Formula & Symmetry & System & Theory & Remark & EA [eV] \\
\hline
Al2PSb & R3m & (11-20) surface, 8.2 Å film & HSE06 & - & 4.05 \\
MoW₂S₄Se₂ & No. 8 & ultrathin sheet, 2 layers & HSE06@PBE & doubtful & 3.49 \\